Calculated properties

PET-OMat-S (machine-learned potential) run on TiTa2Nb2N5 (titanium tantalum niobium nitride) (R-3m) finished: formation energy = -1.10 eV/atom